Pb2Tl2S3 (space group #12); BEEF-vdW; ΔEf: -0.53 eV/atom
Al2AgB6 (space group #191); TM; calculated electronic band gap: 0.00 eV
AlGa5P4As2 (space group #156), -1% uniaxial strain along [11-20]; PBEsol; calculated Eg (direct): 0.860 eV
Fr2AgCl5 (space group P4/mmm); r2SCAN; N(E) within ~0.2 eV of EF: 0.542 states/eV per atom; G_VRH: 6.60 GPa; Hill-averaged Young's modulus: 16.70 GPa; elastic stiffness coefficient c11: 21.21 GPa; elastic stiffness coefficient c12: 2.97 GPa; elastic stiffness coefficient c13: 8.94 GPa